First-principles data

crystal; symmetry; method; remark; ΔH_mix relative to CoIr3 (Pm-3m) and CoNi3 (Pm-3m) [meV/atom]
CoNiIr2; P4/mmm; DFT (PBEsol); doubtful: the cell and its end members may not have kept one structure; 30.82